Computed values

formula	case	method	remark	Δ<sub>r</sub>E relative to the infinitely separated molecule and glass, negative if exoergic [eV]
TiSi<sub>2</sub>O<sub>6</sub> glass	reaction Ti-O + H2O → Ti-OH + H-O of one molecule with one Ti-O bond, for cleavage of one 1.75 Å bond selected for a low transition-state energy, where the attacked Ti has 4 O neighbors and the departing O has 2 Ti neighbors, with an Ti–O–Ti angle of 99°	r²SCAN on r²SCAN+rVV10 geometries	the same calculation in r2SCAN+rVV10 missed its lab check on reaction energies; a learned potential made the glass; other bonds change too; the search is unsure in glasses with a metal; the attacked bond doesn't fully break; counted from a lower form of the glass	-1.03
amorphous hydrogenated silicon-rich nitride (SiN:H) with 13 atomic percent hydrogen (simulation cell Si<sub>52</sub>N<sub>56</sub>H<sub>16</sub>)	reaction Si-N + H2O → Si-OH + H-N of one molecule with one Si-N bond, on average for 3 bonds taken as representative	rev-vdW-DF2 on r²SCAN+rVV10 geometries	the same calculation in r2SCAN+rVV10 missed its lab check on reaction energies; the glass is a bond-switching model; many such bonds gave no path; at some sites the attacked bond doesn't fully break	0.58